First-principles data

We ran r²SCAN shifted to the HSE06 gap on Ag₂TiSnS₄ (space group No. 31) and found that its calculated onset above band gap is 0.04 eV, its onset of direct absorption at 10 per μm is 2.09 eV, its direct absorption at 589 nm is 11 per μm and its efficiency of an ideal solar cell 0.5 μm thick by direct absorption is 24.5 %. We ran r2SCAN meta-GGA on cordierite (Mg₂Al₄Si₅O₁₈) and found that its elastic constant (C44) is 46.6 GPa, its elastic constant (C55) is 52.2 GPa and its elastic constant (C66) is 64.9 GPa.